Calculated properties

At the LDA level, CuZr2Sb3 in P-4m2 shows a density of electronic states g(E) within roughly 0.4 eV on either side of the Fermi level of 0.574 states/eV per atom.
According to r²SCAN, neutral copper on the aluminum site (next to 9 Al and 3 Cu) in CuAl3 in C2/m (48-atom host supercell) has a density of electronic states g(E) within roughly 0.4 eV on either side of the Fermi level of 0.327 states/eV per atom.
At the GGA-PBE level, a neutral vacant mercury site in K4HgP2 in R-3m (28-atom cell, μi = μi(pure element)) shows a defect formation energy of 2.8 eV.
At the r²SCAN level, niobium incorporated on the iridium sublattice in RuIrO4 in Cmmm (on 1 of 4 sublattice sites) shows a unit-cell edge length a of 6.440 Å, a cell parameter along the b axis of 6.402 Å, a lattice parameter c of 3.132 Å, an average nearest-neighbor distance at the 6-coordinate dopant site of 1.982 Å and a ΔV/V (per-atom volumes) of 1.577 %.
According to r²SCAN, a neutral vacant cobalt site in VCoSi in F-43m (24-atom host supercell) has a net spin magnetization integrated over the cell of 1 Bohr magnetons and a largest single-site spin moment (m_max) of 0.334 Bohr magnetons.
At the GGA-PBE level, Al5InN6 in C2/m shows an average distance from Al to its 6 nearest neighbors of 2.079 Å.
According to GGA-PBE, SnGe2CSi8 in C2 has a density of electronic states g(E) within roughly 0.4 eV on either side of the Fermi level of 0.085 states/eV per atom.
According to PET-OMat-S (machine-learned potential), the (11-20) surface of Si2CGe in P3m1 (8.5 Å film) has a specific surface energy of 0.3 J m-2.